Calculations on CdMgC₂S₆ (R3̄) (+1% biaxial strain in the (0001) plane) with DFT (r2SCAN) yield a reciprocal of the direction-averaged inverse hole effective mass of 1.137 m0, a ΔE vs. the undeformed cell of 1.307 meV per atom and a ⟨σ∥⟩ (tension positive) of 1.127 GPa.